Calculations on GeSe(001) [Pnma]/HfZrO4(001) [P-1] [baddeleyite (001)] with r²SCAN+rVV10 with HSE06 band edges yield a valence band step from HfZrO4 to GeSe of 3.42 eV and a conduction band step from HfZrO4 to GeSe of -0.616 eV.

Calculations on the TiTe2(0001) [P-3m1]/BeTe(110) [F-43m] interface with r²SCAN+rVV10 (remark: this method failed a lab check: work of separation) yield an interfacial work of separation of 0.221 J/m2.

With r²SCAN+rVV10 with HSE06 band edges, we obtain for MoB(001) [I41/amd]/Bi2Al4O9(010) [Pbam] (remark: this method failed a lab check: a barrier's change between two metals on one substrate) an n-type barrier height of 0.798 eV and a p-type barrier height of 3.06 eV.

With r2SCAN, we obtain for the Ti3Mg/a-Al2O3 interface (remark: a learned potential made the glass; this method failed a lab check: effective work function on HfO₂) an EWF of 3.64 eV.

With HSE06 with spin–orbit coupling, we obtain for the Cd0.375Zn0.625Te/Zn0.75Hg0.25Te interface (substrate: Zn0.75Cd0.25Te(001)) a conduction band step from Cd0.375Zn0.625Te to Zn0.75Hg0.25Te of -0.216 eV, a valence band step from Zn0.75Hg0.25Te to Cd0.375Zn0.625Te of -0.127 eV, a theoretical energy gap of Cd0.375Zn0.625Te of 1.62 eV and a theoretical energy gap of Zn0.75Hg0.25Te of 1.28 eV.

With r2SCAN, we obtain for Nb on GaAs(110) an interface energy per unit area of -0.182 J/m2.

Calculations on the Co2Al9(001) [P21/c]/GeO2(100) [P42/mnm] interface with r²SCAN+rVV10 (remark: this method failed a lab check: work of separation) yield an interfacial work of separation of 2.06 J/m2.

With r²SCAN+rVV10, we obtain for the BeTe(110) [F-43m]/Ba2ZnN2(001) [I4/mmm] interface, fit 2 an interfacial work of separation of 0.421 J/m2, a minimum distance across the interface d_min of 3.53 Å and an interfacial dipole energy of 1.50 eV.

Calculations on In0.5Ga0.5As/MgS0.75Te0.25 on In0.4375Al0.5625As(110) with HSE06 with spin–orbit coupling yield a valence band step from MgS0.75Te0.25 to In0.5Ga0.5As of 1.38 eV, a theoretical energy gap of In0.5Ga0.5As of 0.698 eV and a theoretical energy gap of MgS0.75Te0.25 of 3.08 eV.

With r²SCAN+rVV10, we obtain for the Ag(111) [Fm-3m]/Al(111) [Fm-3m] interface an interfacial work of separation of 2.32 J/m2, a minimum distance across the interface d_min of 2.76 Å and a Φ(Ag) − Φ(Al) of 0.499 eV.

With r²SCAN+rVV10 with HSE06 band edges, we obtain for a vertical WS2/PtTe2 heterostructure of monolayers a conduction band step from PtTe2 to WS2 of 0.138 eV.

Calculations on the Au(100) [Fm-3m]/SnF4(001) [I4/mmm] interface with r²SCAN+rVV10 (remark: this method failed a lab check: work of separation) yield an interfacial work of separation of 0.388 J/m2.